Simulation summary

Cs adatom on free-standing O-doped 1H-WS2 monolayer (one upper-face S replaced by O) by rev-vdW-DF2 on r2SCAN+rVV10 geometries (remark: the same calculation in r2SCAN+rVV10 missed its lab check) -> E_bind at the most favourable binding site, free-atom reference, positive when bound 1.88 eV, transition-state energy for penetration relative to the free atom 12.30 eV, most favorable site energy, adatom on the perfect sheet as reference -0.50 eV, saddle-point energy for permeation through the sheet, relative to an adatom on the pristine sheet 13.68 eV
bixbyite indium oxide [No. 206], nearest-neighbor Zr_{In}–Zn_{In} pair, most favourable atomic arrangement for each defect charge by r²SCAN (remark: not checked against measurements) -> relaxation volume in charge state 0 -5.0 Å³, minimum dE_f/dε over defect orientations for biaxial tensile strain in the (001) plane, charge state 0 45 meV/%, max. slope of formation energy vs. (001) biaxial tensile strain across orientational variants of the defect, charge 0 64 meV/%, dE_f/dε for uniaxial stress ∥ [110] (ε > 0 in tension, q = 0, min. over orientations) 14 meV/%, dE_f/dε for uniaxial stress ∥ [110] (ε > 0 in tension, q = 0, max. over orientations) 30 meV/%